Calculated properties

## orthorhombic IrSiY (Pnma, orthorhombic)
HSE06 hybrid DFT results
density of states within about 0.4 eV of the Fermi level: 0.259 states/eV per atom

## cubic Fe3O4, substitutional rhenium impurity at the iron site (6-fold site), 16.7% Re doping
WC results
remark: doubtful
density of states within about 0.4 eV of the Fermi level: 0.733 states/eV per atom
spin polarisation near the Fermi level: -83.84 %
net spin moment of the cell: 19 μB
largest spin moment on one atom: 3.316 μB